Calculated properties

amorphous HfO2 surface at a coverage of 6.7 OH per nm², F atom (in ClF, which has no bond to the surface; bonded to Cl; accepting an H bond from O) of reacted ClF3 (split into ClF (with no bond to the surface) and 2 × F (on Hf)), adsorption density 0.84 nm⁻² by r²SCAN on r²SCAN+rVV10 geometries (remark: one small patch, and a learned potential made the glass; other products may be lower; less sure, as electrons probably drifted into a level that the hole pulls down) → final-state Bader charge of F, including the core-hole charge 0.08 e, adsorbate Bader electron gain in the core-hole state (overstates charge transfer) 0.31
silicon (100) surface in the 2×1 reconstruction with one hydrogen atom bonded to each dimer atom, F atom (bonded to Si of the surface; one of 2 alike) of reacted SF4 (split into F2S (on Si) and 2 × F (on Si)), adsorption density 0.85 nm⁻² by r²SCAN on r²SCAN+rVV10 geometries (remark: other products may be lower) → F Bader charge (ground state) -0.85 e, final-state Bader charge of F, including the core-hole charge -0.04 e, adsorbate Bader electron gain in the core-hole state (overstates charge transfer) 0.19, max–min spread in initial-state F 1s chemical shifts among like atoms 0.33 eV
amorphous Al2O3 with 7.2 F atoms/nm², F atom (in F6Mo; bonded to Mo; one of 2 alike) of reacted MoF6 (turned into F6MoO (with O from the slab, on Al)), adsorption density 0.90 nm⁻² by r²SCAN on r²SCAN+rVV10 geometries (remark: one small patch, and a learned potential made the glass; the surface is metastable, as it has a lower form; other products may be lower; less sure, as electrons probably drifted into a level that the hole pulls down) → final-state Bader charge of F, including the core-hole charge 0.06 e, adsorbate Bader electron gain in the core-hole state (overstates charge transfer) 0.26
amorphous SiO2 surface at a coverage of 4.1 OH per nm², F atom (in a molecule with no bond to the surface; bonded to Cl) of intact adsorbed ClF3, adsorption density 0.69 nm⁻² by r²SCAN on r²SCAN+rVV10 geometries (remark: one small patch, and a learned potential made the glass; the surface is metastable, as it has a lower form) → F Bader charge (ground state) -0.38 e